{"formula": "low-cristobalite SiO₂ (101) facet terminated by single silanols at 4.9/nm²", "case": "N atom (in a molecule with no bond to the surface; bonded to 2 C and Sn; accepting an H bond from O; one of 3 alike) of intact adsorbed Sn(NMe2)4, surface coverage 0.61 nm⁻²", "xc": "PBEsol ΔSCF on r2SCAN+rVV10 geometries", "remark": "not checked against measurements", "N 1s core-level shift relative to N bonded to 2 C and Sn in gas-phase Sn(NMe2)4 [eV]": 1.15}
{"formula": "β-Si₃N₄(0001) surface with 6.0 NH₂ and 6.0 NH groups per nm²", "case": "N atom (in Cl2H3HfN2; bonded to H, N and Hf) of the adsorbed product of the step N-HfCl3* + N2H4 → N-HfCl2(NHNH2)* + HCl (earlier: HfCl4 binds at N-H and loses Cl as HCl), surface coverage 0.67 nm⁻²", "xc": "r2SCAN ΔSCF on r2SCAN+rVV10 geometries", "remark": "not checked against measurements; the product may have lower forms", "BE(N 1s) − BE(N 1s, N bonded to 2 H and N in N₂H₄ gas) [eV]": -3.76, "N 1s BE shift due to initial-state effects (ref. N bound to 2 H and N in N₂H₄ vapour) [eV]": -1.33, "N 1s final-state shift vs. N with 2 H and one N as nearest neighbors in N₂H₄ vapor [eV]": -2.43}
{"formula": "bare GaN(10-10)", "case": "N atom (in C4H12NSi; bonded to 2 C and Si, and to Ga of the surface) of reacted SiMe3(NMe2) (split into C4H12NSi (on Ga and N) and CH3 (on Ga)), coverage 1.01 per nm²", "xc": "HSE06 ΔSCF on r2SCAN+rVV10 geometries", "remark": "not checked against measurements; other products may be lower", "N 1s binding energy shift vs. N bound to 2 C and Si in gas-phase DMATMS [eV]": 1.12}
{"formula": "AlN", "case": "hydrogen at an interstitial site (Hᵢ), charge -1, atom: N with 4 Al at 1.84 to 1.91 Å, 2.3 Å from the defect", "xc": "HSE06 ΔSCF on r2SCAN geometries", "remark": "such values missed their lab check", "N 1s BE shift vs. pristine crystal [eV]": -0.93}
{"formula": "bare a-InGaZnO₄ surface", "case": "N atom (bonded to H and 2 Si, and to Ga of the surface; donating an H bond to O) of intact adsorbed SiMe3(NHSiMe3), surface coverage 0.86 nm⁻²", "xc": "r2SCAN ΔSCF on r2SCAN+rVV10 geometries", "remark": "not checked against measurements; one small patch, and a learned potential made the glass; a bond of the surface opens", "core-level N 1s binding-energy shift (relative to N bonded to H and 2 Si in gaseous SiMe3(NHSiMe3)) [eV]": 1.48, "initial-state part of the N 1s shift (relative to N bonded to H and 2 Si in gaseous SiMe3(NHSiMe3)) [eV]": 3.00, "final-state (screening) part of the N 1s shift (relative to N bonded to H and 2 Si in gaseous SiMe3(NHSiMe3)) [eV]": -1.52}
{"formula": "diamond cubic Si", "sg": "Fd-3m", "case": "N on Si's site next to interstitial F, charge 0, atom: N with 3 Si at 1.82 to 1.84 Å and 1 F at 2.34 Å, part of the defect", "xc": "PBEsol ΔSCF on r2SCAN geometries", "remark": "such values missed their lab check; one k-point can split like atoms by about 0.3 eV", "N 1s XPS chemical shift vs. N on the Si site (q = -1) [eV]": 0.28}
{"formula": "H/Ru(0001) (1 ML, fcc hollow)", "case": "N atom (in C2H7N, which has no bond to the surface; bonded to H and 2 C) of reacted Sn(NMe2)4 (split into C6H18N3Sn (on Ru) and C2H7N (with H from the slab, with no bond to the surface)), surface coverage 0.99 nm⁻²", "xc": "RPBE ΔSCF on r2SCAN+rVV10 geometries", "remark": "not checked against measurements; other products may be lower; a charge-transfer final state, so the main line may lie higher", "N 1s core-electron binding energy shift (ΔCEBE) relative to N attached to 2 C and one Sn in gaseous TDMASn, corrected by adding the work function of the surface without adsorbates [eV]": 0.29}
{"formula": "hydroxylated monoclinic HfO2(-111), with 2.3 terminal OH and 2.3 bridging OH per nm²", "case": "N atom (in C4H12NSi; bonded to 2 C and Si, and to Hf of the surface) of the adsorbed product of the step O-H* + SiMe2(NMe2)2 → O-SiMe2(NMe2)* + HNMe2, coverage 0.76 per nm²", "xc": "PBEsol ΔSCF on r2SCAN+rVV10 geometries", "remark": "not checked against measurements; the product may have lower forms", "N 1s photoemission peak shift on the binding-energy scale, taking N coordinated to 2 C and one Si in vapor-phase SiMe2(NMe2)2 as zero [eV]": 0.29}
{"formula": "adsorbate-free Ir(111)", "case": "N atom (bonded to 3 H, and to Ir of the surface) of intact adsorbed NH3, surface coverage 0.98 nm⁻²", "xc": "PBEsol ΔSCF on r2SCAN+rVV10 geometries", "remark": "not checked against measurements", "N 1s binding energy shift relative to N bonded to 3 H in gas-phase NH₃, with the work function of the adsorbate-free surface added [eV]": 0.19}